Calculated properties

crystal, space group, system, theory, remark, result
zinc-blende InAs, F-43m, "interstitial F, charge -1, no free-carrier scattering, 1e20 defects/cm³", r2SCAN + T-matrix and Boltzmann transport, this method missed its lab check on dopants that give free carriers; the defect's scattering is probably a little low; the host's gap nearly or wholly closes in this functional, phonon thermal conductivity at room temperature including only the defect's force-constant perturbation and not its mass 16.9 W m-1 K-1
β-gallium sesquioxide, -, "erbium incorporated on the gallium sublattice, octahedral Ga site, neutral charge state, defect concentration 1 × 10²⁰ cm⁻³, lattice parameters b < c < a", PBEsol (partly with r2SCAN force constants) + T-matrix and Boltzmann transport, the same calculation in r2SCAN missed its lab check, "κL along a at room temperature 9.64 W m-1 K-1; κL along b at room temperature 16.3 W m-1 K-1; κph (⊥ ab, T = 300 K) 12.3 W m-1 K-1"
sapphire (aluminum(III) oxide), -, "selenium incorporated on the oxygen sublattice, neutral defects, 1 × 10²⁰ cm⁻³, directionally averaged", r2SCAN + T-matrix and Boltzmann transport, this method missed its lab check, 300 K lattice thermal conductivity with phonon MFPs boundary-limited to 20 nm 10.4 W m-1 K-1; 300 K lattice thermal conductivity with phonon MFPs boundary-limited to 100 nm 15.8 W m-1 K-1; 300 K lattice thermal conductivity with phonon MFPs boundary-limited to 1000 nm 22.9 W m-1 K-1
zinc-blende AlAs, F-43m, "Sb on Al's site, charge +2, no free-carrier scattering, 1e20 defects/cm³", HSE06 (partly with r2SCAN force constants) + T-matrix and Boltzmann transport, "the same calculation in r2SCAN missed its lab check on dopants that give free carriers; the defect's scattering is probably a little low; from a small supercell, whose images affect the defect strongly", 300 K lattice thermal conductivity with phonon MFPs boundary-limited to 20 nm 7.00 W m-1 K-1; 300 K lattice thermal conductivity with phonon MFPs boundary-limited to 100 nm 14.4 W m-1 K-1; 300 K lattice thermal conductivity with phonon MFPs boundary-limited to 1000 nm 24.5 W m-1 K-1
IGZO (ZnInGaO4), "R3m, rhombohedral", "vacant In lattice site, ordered structure, charge state -3, phonon-carrier scattering neglected, directionally averaged", r2SCAN + T-matrix and Boltzmann transport, "this method missed its lab check on dopants that give free carriers; the defect's scattering is probably a little low; the real, disordered material conducts heat much less well; a lower structure may have been missed; this charge state may not be the stable one", "lattice contribution to the thermal conductivity at room temperature with 1 × 10¹⁷ defects per cm³ 24.7 W m-1 K-1; phonon thermal conductivity at room temperature and a defect density of 1 × 10¹⁸ cm⁻³ 24.6 W m-1 K-1; kL (300 K, defect conc. 1e19 cm⁻³) 23.3 W m-1 K-1; phonon thermal conductivity at room temperature and a defect density of 1 × 10²⁰ cm⁻³ 16.7 W m-1 K-1; lattice thermal conductivity at room temperature for a defect concentration of 1 × 10²¹ cm⁻³ 7.20 W m-1 K-1"
diamond-cubic germanium, -, "substitutional boron, q = -1, defect density 1×10²⁰ cm⁻³, without phonon-carrier scattering", r2SCAN + T-matrix and Boltzmann transport, this method missed its lab check on dopants that give free carriers, lattice thermal conductivity κL at room temperature in the mass-only approximation for defect scattering 51.7 W m-1 K-1; LTC at room temperature with the defect modelled solely by changes in interatomic force constants 52.7 W m-1 K-1
4H-carborundum, "P63mc, hexagonal", "gallium incorporated on the silicon sublattice, polytype 4H, site Si_h, q = -1, N_def = 1E20 cm^-3, carrier scattering excluded, direction-averaged", PBEsol (partly with r2SCAN force constants) + T-matrix and Boltzmann transport, "the same calculation in r2SCAN missed its lab check on dopants that give free carriers; the defect's scattering is probably a little low; from a small supercell, whose images affect the defect strongly", LTC at room temperature with the defect modelled solely by changes in interatomic force constants 368 W m-1 K-1
wurtzite zinc monoxide, "P63mc, hexagonal", "lithium incorporated on the zinc sublattice, -1 charge state, 1 × 10²⁰ defects per cm³, excluding scattering by free carriers, isotropic average", HSE06 (partly with r2SCAN force constants) + T-matrix and Boltzmann transport, the same calculation in r2SCAN missed its lab check on dopants that give free carriers, lattice thermal conductivity κL at room temperature in the mass-only approximation for defect scattering 47.9 W m-1 K-1
wurtzite BeO, P63mc, "P on O's site, neutral, 1 unpaired electron, 1e20 defects/cm³", PBEsol (partly with r2SCAN force constants) + T-matrix and Boltzmann transport, "the same calculation in r2SCAN missed its lab check; leaves out scattering by the defect's spin or reorientation; the change in the bonds probably reaches beyond the atoms calculated; from a small supercell, whose images affect the defect strongly; rough, as an atom is too loosely held to be harmonic", 300 K lattice thermal conductivity k⊥c 117 W m-1 K-1; κL ∥ c at room temperature 138 W m-1 K-1
zinc-blende aluminium antimonide, -, "magnesium incorporated on the aluminum sublattice, q = -1, defect density 1×10²⁰ cm⁻³, without phonon-carrier scattering", HSE06 (partly with r2SCAN force constants) + T-matrix and Boltzmann transport, the same calculation in r2SCAN missed its lab check on dopants that give free carriers; the defect's scattering is probably a little low, LTC at room temperature with the defect modelled solely by changes in interatomic force constants 37.0 W m-1 K-1
MgO, Fm-3m, "P on O's site, charge -1, no free-carrier scattering", r2SCAN + T-matrix and Boltzmann transport, this method missed its lab check on dopants that give free carriers; the defect's scattering is probably a little low, "lattice contribution to the thermal conductivity at room temperature with 1 × 10¹⁷ defects per cm³ 53.7 W m-1 K-1; phonon thermal conductivity at room temperature and a defect density of 1 × 10¹⁸ cm⁻³ 53.5 W m-1 K-1; kL (300 K, defect conc. 1e19 cm⁻³) 50.9 W m-1 K-1; phonon thermal conductivity at room temperature and a defect density of 1 × 10²⁰ cm⁻³ 38.3 W m-1 K-1; lattice thermal conductivity at room temperature for a defect concentration of 1 × 10²¹ cm⁻³ 20.2 W m-1 K-1"
m-zirconium(IV) oxide, -, "hydrogen incorporated on the oxygen sublattice, threefold-coordinated O site, +1 charge state, free-carrier scattering neglected, defect concentration 1×10²⁰ cm⁻³, directionally averaged", r2SCAN + T-matrix and Boltzmann transport, this method missed its lab check on dopants that give free carriers; the host's anharmonic force constants fit less well than usual, lattice thermal conductivity κL at room temperature in the mass-only approximation for defect scattering 10.7 W m-1 K-1
zinc-blende InP, F-43m, "Sb on In's site, charge +2, no free-carrier scattering, 1e20 defects/cm³", HSE06 (partly with r2SCAN force constants) + T-matrix and Boltzmann transport, the same calculation in r2SCAN missed its lab check on dopants that give free carriers, lattice thermal conductivity κL at room temperature in the mass-only approximation for defect scattering 70.6 W m-1 K-1
zinc-blende GeSi, -, "aluminum interstitial defect, ordered model, q = +1, without phonon-carrier scattering", r2SCAN + T-matrix and Boltzmann transport, "this method missed its lab check on dopants that give free carriers; the real, disordered material conducts heat much less well", "lattice contribution to the thermal conductivity at room temperature with 1 × 10¹⁷ defects per cm³ 128 W m-1 K-1; phonon thermal conductivity at room temperature and a defect density of 1 × 10¹⁸ cm⁻³ 126 W m-1 K-1; kL (300 K, defect conc. 1e19 cm⁻³) 113 W m-1 K-1; phonon thermal conductivity at room temperature and a defect density of 1 × 10²⁰ cm⁻³ 70.2 W m-1 K-1; lattice thermal conductivity at room temperature for a defect concentration of 1 × 10²¹ cm⁻³ 28.8 W m-1 K-1"
rutile tin(IV) oxide, -, "zinc incorporated on the tin sublattice, -2 charge state, excluding phonon scattering by free carriers, isotropic average", PBEsol (partly with r2SCAN force constants) + T-matrix and Boltzmann transport, the same calculation in r2SCAN missed its lab check on dopants that give free carriers; the defect's scattering is probably a little low; the change in the bonds probably reaches beyond the atoms calculated, "lattice contribution to the thermal conductivity at room temperature with 1 × 10¹⁷ defects per cm³ 38.4 W m-1 K-1; phonon thermal conductivity at room temperature and a defect density of 1 × 10¹⁸ cm⁻³ 38.3 W m-1 K-1; kL (300 K, defect conc. 1e19 cm⁻³) 37.6 W m-1 K-1; phonon thermal conductivity at room temperature and a defect density of 1 × 10²⁰ cm⁻³ 32.2 W m-1 K-1; lattice thermal conductivity at room temperature for a defect concentration of 1 × 10²¹ cm⁻³ 17.3 W m-1 K-1"
carbon (C), "Fd-3m, cubic", "substitutional vanadium, net charge: -1, unpaired electrons: 2, free-carrier scattering omitted", HSE06 (partly with r2SCAN force constants) + T-matrix and Boltzmann transport, "the same calculation in r2SCAN missed its lab check on dopants that give free carriers; leaves out scattering by the defect's spin or reorientation; from a small supercell, whose images affect the defect strongly", "lattice contribution to the thermal conductivity at room temperature with 1 × 10¹⁷ defects per cm³ 2590 W m-1 K-1; phonon thermal conductivity at room temperature and a defect density of 1 × 10¹⁸ cm⁻³ 2410 W m-1 K-1; kL (300 K, defect conc. 1e19 cm⁻³) 1640 W m-1 K-1; phonon thermal conductivity at room temperature and a defect density of 1 × 10²⁰ cm⁻³ 599 W m-1 K-1"
monoclinic hafnium(IV) oxide, -, "sodium incorporated on the hafnium sublattice, -3 charge state, excluding phonon scattering by free carriers, isotropic average", HSE06 (partly with r2SCAN force constants) + T-matrix and Boltzmann transport, the same calculation in r2SCAN missed its lab check on dopants that give free carriers; the defect's scattering is probably a little low; the host's anharmonic force constants fit less well than usual, "lattice contribution to the thermal conductivity at room temperature with 1 × 10¹⁷ defects per cm³ 13.1 W m-1 K-1; phonon thermal conductivity at room temperature and a defect density of 1 × 10¹⁸ cm⁻³ 13.0 W m-1 K-1; kL (300 K, defect conc. 1e19 cm⁻³) 12.7 W m-1 K-1; phonon thermal conductivity at room temperature and a defect density of 1 × 10²⁰ cm⁻³ 10.4 W m-1 K-1; lattice thermal conductivity at room temperature for a defect concentration of 1 × 10²¹ cm⁻³ 5.31 W m-1 K-1"
3C-gallium monophosphide, -, "fluorine incorporated on the phosphorus sublattice, neutral, F relaxed off-center, resembling a vacancy-interstitial pair", HSE06 (partly with r2SCAN force constants) + T-matrix and Boltzmann transport, the same calculation in r2SCAN missed its lab check, "lattice contribution to the thermal conductivity at room temperature with 1 × 10¹⁷ defects per cm³ 113 W m-1 K-1; phonon thermal conductivity at room temperature and a defect density of 1 × 10¹⁸ cm⁻³ 105 W m-1 K-1; kL (300 K, defect conc. 1e19 cm⁻³) 73.2 W m-1 K-1; phonon thermal conductivity at room temperature and a defect density of 1 × 10²⁰ cm⁻³ 33.6 W m-1 K-1; lattice thermal conductivity at room temperature for a defect concentration of 1 × 10²¹ cm⁻³ 13.7 W m-1 K-1"
beta-trisilicon tetranitride, -, "hydrogen interstitial defect, +1 charge state, 1 × 10²⁰ defects per cm³, excluding scattering by free carriers, isotropic average", r2SCAN + T-matrix and Boltzmann transport, this method missed its lab check on dopants that give free carriers; the defect's scattering is probably a little low; this method makes the pure crystal's conductivity far too high, 300 K lattice thermal conductivity with phonon MFPs boundary-limited to 20 nm 23.1 W m-1 K-1; 300 K lattice thermal conductivity with phonon MFPs boundary-limited to 100 nm 57.7 W m-1 K-1; 300 K lattice thermal conductivity with phonon MFPs boundary-limited to 1000 nm 121 W m-1 K-1
zinc-blende gallium monoarsenide, -, "iodine incorporated on the arsenic sublattice, q = +2, defect density 1×10²⁰ cm⁻³, without phonon-carrier scattering", HSE06 (partly with r2SCAN force constants) + T-matrix and Boltzmann transport, the same calculation in r2SCAN missed its lab check on dopants that give free carriers; the defect's scattering is probably a little low, LTC at room temperature with the defect modelled solely by changes in interatomic force constants 27.5 W m-1 K-1
wurtzite gallium mononitride, -, "barium incorporated on the gallium sublattice, -1 charge state, 1 × 10²⁰ defects per cm³, excluding scattering by free carriers, isotropic average", HSE06 (partly with r2SCAN force constants) + T-matrix and Boltzmann transport, "the same calculation in r2SCAN missed its lab check on dopants that give free carriers; the defect's scattering is probably a little low; from a small supercell, whose images affect the defect strongly", 300 K lattice thermal conductivity with phonon MFPs boundary-limited to 20 nm 15.6 W m-1 K-1; 300 K lattice thermal conductivity with phonon MFPs boundary-limited to 100 nm 31.4 W m-1 K-1; 300 K lattice thermal conductivity with phonon MFPs boundary-limited to 1000 nm 49.5 W m-1 K-1
2H-aluminium nitride, -, "oxygen incorporated on the nitrogen sublattice, off-centre O configuration, q = -1, n_def = 1 × 10^20 cm^-3, phonon–electron scattering omitted", PBEsol (partly with r2SCAN force constants) + T-matrix and Boltzmann transport, the same calculation in r2SCAN missed its lab check on dopants that give free carriers; the defect's scattering is probably a little low, 300 K lattice thermal conductivity k⊥c 112 W m-1 K-1; κL ∥ c at room temperature 114 W m-1 K-1
boron nitride (BN), "F-43m, cubic", "oxygen interstitial defect, +1 charge state with 1 unpaired e⁻, excluding scattering by free carriers", PBEsol (partly with r2SCAN force constants) + T-matrix and Boltzmann transport, "the same calculation in r2SCAN missed its lab check on dopants that give free carriers; the defect's scattering is probably a little low; leaves out scattering by the defect's spin or reorientation; from a small supercell, whose images affect the defect strongly", "lattice contribution to the thermal conductivity at room temperature with 1 × 10¹⁷ defects per cm³ 867 W m-1 K-1; phonon thermal conductivity at room temperature and a defect density of 1 × 10¹⁸ cm⁻³ 853 W m-1 K-1; kL (300 K, defect conc. 1e19 cm⁻³) 749 W m-1 K-1; phonon thermal conductivity at room temperature and a defect density of 1 × 10²⁰ cm⁻³ 451 W m-1 K-1; lattice thermal conductivity at room temperature for a defect concentration of 1 × 10²¹ cm⁻³ 189 W m-1 K-1"